Simulation summary

Q: What does r2SCAN give for a Ga atom (with a share of the trapped electrons; neighbours O at 1.87, 1.87 and 1.90 Å; nearest metal Ga at 2.58 Å; 1.6 Å from the defect) at an O vacancy (charge 0; the missing O was bonded to 1 In and 2 Ga; nearest metals Ga at 1.6 Å, Ga at 1.9 Å, In at 2.0 Å, Ga at 3.2 Å and In at 3.2 Å) in amorphous indium gallium oxide with an atomic In:Ga ratio of 3:1 (remark: not checked against measurements; a learned potential made the glass; with the core hole its sign may differ)?
A: The ΔE_B(Ga 1s, initial state) with respect to the pristine-film Ga average is 0.30 eV and the ΔE_B(Ga 1s, initial state) with respect to the same site in the defect-free cell is 0.29 eV.

Q: What does r2SCAN give for C-segregated Mo(110)/wz-AlN(0001̄) coincidence interface, N-terminated (substitutional at the Mo site under greatest compression, 0.84 nm² per solute, 6:5 supercell matching, rotation 19.5°, in-plane strain in AlN of 1.4% and -0.6%) (remark: not checked against measurements; an idealized interface, with no sites tried inside the AlN; the solute relaxes over 1 Å off that site)?
A: The segregation energy from interstitial solution in bulk molybdenum (negative when the solute is bound) is -1.12 eV.